First-principles data

* rutile (titanium dioxide), Al_Ti defect, dopant-favourable growth limit, (Δμ_Al, Δμ_Ti) = (-6.62, -7.76) eV with respect to the elements: r2SCAN with HSE06 band edges (remark: not checked against measurements) defect formation energy ΔH_D,q (q = +1, E_F = E_V) 1.64 eV
* boron nitride (space group No. 216), Ag_B defect, dopant-favourable growth limit, (Δμ_Ag, Δμ_B) = (0, -1.6) eV with respect to the elements: r2SCAN with HSE06 band edges (remark: not converged with the cell's size; not checked against measurements) defect formation energy ΔH_D,q (q = -2, E_F = E_V) 18.89 eV